Computed values

LDA gives FeIn$_{2}$Cu$_{3}$S$_{6}$ (C2, No. 5) (remark: not the ground state; doubtful: it includes the strain energy of another functional's geometry) a ΔH$_{f}$ of -0.50 eV per atom.